| Compound | Symmetry | Case | Functional | Remark | Result | observed |
|---|---|---|---|---|---|---|
| MAX-phase CGaMo$_2$ | - | ε_[1-100] = -1%, uniaxial | DFT (LDA) | - | average DOS within approximately ±0.2 eV of the Fermi level 0.566 states/eV per atom | - |
| VNbWC3 | I4mm | - | r²SCAN+rVV10 | - | average volume per atom 10 Å³/atom | - |
| PbSi$_7$ | No. 156 | - | DFT-r2SCAN | doubtful: two programs disagree under PBEsol; metallic, and in good metals electrons carry most of the heat; the lattice part leaves out scattering by electrons, so may be too high | isotropic average of the lattice thermal conductivity tensor at 300 K 29.10 W m⁻¹ K⁻¹; lattice thermal conductivity perpendicular to the c axis at 300 K 39.19 W m⁻¹ K⁻¹; κ$_l$,avg (300 K, no isotope scattering) 30.58 W m⁻¹ K⁻¹ | - |
| BaGaPt | No. 187 | - | HSEsol+SOC | - | average DOS within approximately ±0.2 eV of the Fermi level 0.590 states/eV per atom; average v$_F$ 5.126 10⁵ m/s | - |
| ordered CuIn$_{0.5}$Ga$_{0.5}$SeTe | No. 5 | under biaxial strain of +1.5% in the (001) plane | DFT-r2SCAN | - | average volume per atom 26 Å³/atom | - |
| N$_3$Y$_2$Zr | No. 164 | 12 GPa | DFT-r2SCAN | - | average volume per atom 13 Å³/atom | - |
| stannite copper manganese tin selenide | - | under biaxial strain of -1% in the (001) plane | CHGNet 0.3.0 (machine-learned potential) | - | lowest q = 0 optical phonon frequency ν$_{opt}$ (minus sign if imaginary) 29.83 cm^-1 | - |
| CsH2I | Pmmn | - | PBEsol+D3(BJ) | - | effective mass of electrons 0.72 mₑ | - |
| AgS$_2$Y | No. 113 | - | r²SCAN+D3(BJ) | - | effective mass of electrons 0.50 mₑ | - |
| LaPtNi | Imma | - | PET-OMat-S (machine-learned potential) | - | formation energy -0.7 eV atom⁻¹ | - |
| Ag$_8$F$_6$S | No. 148 | under biaxial strain of +1.5% in the (10-10) plane | DFT-PBEsol | without LO-TO splitting | highest-frequency Γ mode without LO–TO splitting 368 cm^-1 | - |
| ordered Cd$_{0.2}$Mg$_{0.8}$S$_{0.4}$Se$_{0.6}$ | No. 44 | - | mBEEF | - | average volume per atom 25 Å³/atom | - |
| ScHfAg4 | P4/mmm | - | PET-MAD-S 1.6 (machine-learned potential) | - | average volume per atom 19 Å³/atom | - |
| Ti3AlC | Pm-3m | +2.25% uniaxial strain along [110] | DFT-HSE06 | - | lowest q = 0 optical phonon frequency ν$_{opt}$ (minus sign if imaginary) 208.3 cm^-1 | - |
| K$_2$NaO$_8$V | No. 121 | - | DFT-r2SCAN | without LO-TO splitting | highest-frequency Γ mode without LO–TO splitting 958 cm^-1 | - |
| In3GaAlAs5 | Imm2 | - | PET-OMAD-S (machine-learned potential) | - | average volume per atom 26 Å³/atom | - |
| FeIr4 | R-3m | - | HSE03 | - | average volume per atom 14 Å³/atom | - |
| CaGeIn$_4$Se$_8$ | No. 160 | - | DFT-HSE06 | - | formation energy -0.7 eV atom⁻¹ | - |
| CsCl-type nickel monoaluminide | - | [110], [001] shear strain component = +1.5% | WC | - | computed band gap 0.0 eV | unstrained NiAl (CsCl structure, Pm-3m): band gap = 0 eV (metallic, no gap) |
| GePtSi | No. 31 | - | MACE-MPA-0 (machine-learned potential) | - | formation energy -0.4 eV atom⁻¹ | - |
| ordered Mg$_{0.25}$Cd$_{0.5}$Hg$_{0.25}$S | No. 121 | +1% (001) biaxial strain, out-of-plane dimension fixed | DFT-r2SCAN | - | ΔE vs. the undeformed cell 1.916 meV atom⁻¹; average of the two in-plane principal stresses (tension taken as positive) 1.205 GPa | - |
| AsBiHf | No. 129 | - | DFT-PBEsol | - | average volume per atom 23 Å³/atom | - |
| rhombohedral BiAlO3 | R3c | +1.6% biaxial strain in the (11-20) plane | optB88-vdW | - | average volume per atom 12 Å³/atom | - |
| AgAlSe$_4$Si | No. 82 | ε_[001] = -1%, uniaxial | DFT-r2SCAN | - | ΔE vs. the undeformed cell 0.202 meV atom⁻¹; uniaxial stress σ (positive in tension) -0.258 GPa | - |